r2SCAN-L run on ordered W₀.₅Mo₀.₅S₁.₅Se₀.₅ (space group Imm2, orthorhombic), neutral vacancy on the sulfur sublattice (V_{S}) (site 3 of 3), 24-atom simulation cell finished: calculated highest occupied to lowest unoccupied eigenvalue gap = 0.071 eV
r2SCANh run on KSb2Se4 (space group P-1), neutral Se-on-Sb antisite (5-fold site), 28-atom cell finished: calculated highest occupied to lowest unoccupied eigenvalue gap = 0.829 eV, total spin moment ms of the cell = 1 Bohr magnetons, largest single-site spin moment (m_max) = 0.306 Bohr magnetons
optB88-vdW run on tin silicide (SnSi₂) (space group P2/m, monoclinic), arsenic on the silicon site (As_{Si}) (site 2 of 4), 1 out of 16 finished: calculated highest occupied to lowest unoccupied eigenvalue gap = 0.000 eV
hybrid DFT (HSE06) run on perovskite CaO₃Ti (space group Pnma, orthorhombic), bismuth on the calcium site (Bi_{Ca}), doped with 25% bismuth finished: calculated highest occupied to lowest unoccupied eigenvalue gap = 0.000 eV, largest single-site spin moment (m_max) = 0.266 Bohr magnetons